Computed values

formula	symmetry	case	functional	result
cubic Ca6Mg2N	Fm-3m	-	DFT-r2SCAN	average DOS within approximately ±0.2 eV of the Fermi level 0.796 states/eV per atom
TiMnIrRu	P42/mmc	-	optB86b-vdW	average DOS within approximately ±0.2 eV of the Fermi level 0.551 states/eV per atom; spin polarisation of the electronic states near the Fermi level 54.91 %; largest local spin magnetic moment μ_spin 3.273 μ_B
cubic TiSi	Pm-3m	-	rMS-RPBEl	average DOS within approximately ±0.2 eV of the Fermi level 1.441 states/eV per atom; average electron speed at the Fermi level 2.573 10⁵ m/s
orthorhombic CaZn	Cmcm	+2.4% shear strain between [100] and [010]	BEEF-vdW	average DOS within approximately ±0.2 eV of the Fermi level 0.834 states/eV per atom; E_strain 0.718 meV atom⁻¹; shear stress component 0.353 GPa